1. PtInF6 (P-1): r2SCAN V/N 13.9 Å³/atom
2. Mg2Pt9Cu (P4/mmm): r2SCAN ΔH_f -0.47 eV atom⁻¹
3. LiUNbO6 (P2_1/c): r²SCAN with spin–orbit coupling spin splitting of the valence band 0.00 meV, valence-band linear Rashba/Dresselhaus spin-splitting coefficient 0.00 eV Å, spin splitting of the conduction band 0.00 meV, conduction-band spin-splitting constant α 0.00 eV Å
4. Mo2Ir3Zn (P4/mmm): r2SCAN 400–700 nm absorption cross section per volume of a sphere in water in the small-particle limit 8.5 μm²/μm³, 700–1350 nm absorption cross section per volume of a sphere in water in the small-particle limit 3.8 μm²/μm³